Simulation summary

[r2SCAN+rVV10] CdZn2BeTe4 [I-42m]: E_form = -0.5 eV per atom
[HSE06+D3] HgTe [P3221]: E_form = -0.2 eV per atom; vs lab value: HgTe (F-43m): formation enthalpy = -7.6 kcal/mol (298 K)
[r2SCAN+rVV10] Ta3MoS8 [Cm]: E_form = -1.1 eV per atom
[HSE] Bi2O3 [Pa-3], no spin: E_form = -1.1 eV per atom; vs lab value: Bi2O3 (P21/c): formation enthalpy = -573.9 kJ/mol
[r2SCAN+rVV10] Na4Si3B3O12I [P-43n]: E_form = -2.6 eV per atom
[r²SCAN] Cu5Si [C2/m]: E_form = 0.0 eV per atom
[r2SCAN+rVV10] CsCuWTe4 [I-4]: E_form = -0.4 eV per atom
[r²SCAN] rhombohedral CaBaS2 [R-3m, no. 166]: E_form = -2.4 eV per atom
[r²SCAN] orthorhombic Ni2Ca2O5 [Pbam, no. 55]: E_form = -2.0 eV per atom
[r2SCAN+rVV10] monoclinic Mo12TiZr5O47Se [Cm, no. 8]: E_form = -2.5 eV per atom
[r²SCAN] orthorhombic VAlBeO4 [Pnma, no. 62]: E_form = -2.9 eV per atom
[r²SCAN] hexagonal Hf3Ge2Nb2N4 [P-6m2, no. 187]: E_form = -1.3 eV per atom
[r2SCAN+rVV10] orthorhombic Ra2PO2N2H [Cmc2_1, no. 36]: E_form = -1.7 eV per atom
[LDA] tetragonal PtPd2Ta [I4/mmm, no. 139]: E_form = -0.6 eV per atom
[r2SCAN+rVV10] monoclinic Sn4Se9 [C2/m, no. 12]: E_form = -0.3 eV per atom
[r²SCAN] tetragonal CrMo3Si8 [P4/mmm, no. 123]: E_form = -0.4 eV per atom